With LAK on r2SCAN geometries, we obtain for an O atom (bonded to 2 In and 2 Zn at 1.97 to 2.27 Å) in amorphous In-Zn-O with In:Zn = 1:2 (defect-free, quenched sample 3) (remark: such values missed their lab check; a learned potential made the glass; the sign means little, as η is near 1) an electric quadrupole coupling constant C_Q of the O-17 nucleus of 2.07 MHz.
With LAK on r2SCAN geometries, we obtain for an O atom (bonded to 3 Ga; 2.47 Å from the defect) at interstitial H (charge -1; as H on metal; nearest metals Ga at 1.6 Å, Zn at 1.8 Å, Ga at 2.8 Å, Ga at 2.9 Å and Ga at 3.0 Å) in a-In–Ga–Zn–O with cation ratio In:Ga:Zn = 1:4:1 (remark: such values missed their lab check; a learned potential made the glass; usually not the lowest form at this charge) an electric quadrupole coupling constant C_Q of the O-17 nucleus of 6.70 MHz.
Calculations on an O atom (bonded to 4 Ga; 2.77 Å from the defect) at an O vacancy holding one H (charge +1; as H on metal; the missing O was bonded to 1 In and 2 Ga; nearest metals Ga at 1.8 Å, Ga at 1.9 Å, In at 2.1 Å, Ga at 3.0 Å and Ga at 3.3 Å) in amorphous In-Ga oxide (In:Ga = 1:2) with HSE06 on r2SCAN geometries (remark: such values missed their lab check; a learned potential made the glass) yield an electric quadrupole coupling constant C_Q of the O-17 nucleus of -3.05 MHz.
Calculations on an O atom (bonded to 2 In and 1 Zn; 3.02 Å from the defect) at interstitial H (charge -1; as H on metal; nearest metals Zn at 1.7 Å, In at 2.1 Å, In at 3.0 Å, Zn at 3.3 Å and In at 3.9 Å) in amorphous In-Zn-O with In:Zn = 2:1 with LAK on r2SCAN geometries (remark: such values missed their lab check; a learned potential made the glass; usually not the lowest form at this charge) yield an electric quadrupole coupling constant C_Q of the O-17 nucleus of 4.91 MHz.
With r2SCAN, we obtain for an O atom (bonded to 2 Ga and 1 Zn; 2.90 Å from the defect) at interstitial H (charge +1; as a hydroxyl; nearest metals Ga at 2.3 Å, Ga at 2.4 Å, Ga at 2.6 Å, Ga at 3.3 Å and Ga at 3.3 Å) in amorphous Ga-Zn-O with Ga:Zn = 2:1 (remark: such values missed their lab check; a learned potential made the glass) an electric quadrupole coupling constant C_Q of the O-17 nucleus of 6.00 MHz and a quadrupolar asymmetry parameter η$_{Q}$ of 0.50.
With LAK on r2SCAN geometries, we obtain for an O atom (bonded to 3 Ga; 3.66 Å from the defect) at interstitial H (charge +1; as a hydroxyl; nearest metals Ga at 2.5 Å, Ga at 2.6 Å, Ga at 3.1 Å, Ga at 3.4 Å and Ga at 3.5 Å) in amorphous Ga-Zn-O with Ga:Zn = 5:1 (remark: such values missed their lab check; a learned potential made the glass) an electric quadrupole coupling constant C_Q of the O-17 nucleus of 4.54 MHz.
With r2SCAN with semicore states, we obtain for an O atom (bonded to 1 In, 1 Ga and 2 Zn at 1.84 to 2.21 Å) in amorphous In-Ga-Zn oxide (In:Ga:Zn = 3:2:1) (defect-free, quenched sample 3) (remark: such values missed their lab check; a learned potential made the glass) an electric quadrupole coupling constant C_Q of the O-17 nucleus of 1.89 MHz.